Computed values

Q: What does rev-vdW-DF2 give for an ordered monolayer of the alcohol C8H18O (R-OH → RO* + ½ H2, R = octyl) on clean Cu(100) single-crystal surface (3.94 molecules per nm², 1 per cell) (remark: this kind of calculation missed its lab check; such tilts were far too large)?
A: The chain tilt angle from the surface normal is 42 degrees.

Task: estimate the rev-vdW-DF2 result for an ordered monolayer of the alcohol C12H26O (R-OH → RO* + H*, R = dodecyl, H* on a surface anion) on bare rutile GeO2(110) (2.8 molecules per nm², 1 per cell) (remark: this kind of calculation missed its lab check; sensitive to the slab's thickness; such tilts were far too large).
Answer: chain tilt angle from the surface normal 59 degrees

Q: What does rev-vdW-DF2 give for an ordered monolayer of the phosphonic acid C11H23O3P (R-PO(OH)2 → RPO3H* + H*, R = undec-10-enyl, H* on a surface anion) on pristine anatase TiO₂(101) (2.58 molecules per nm², 1 per cell) (remark: this kind of calculation missed its lab check; such tilts were far too large)?
A: The chain tilt angle from the surface normal is 64 degrees.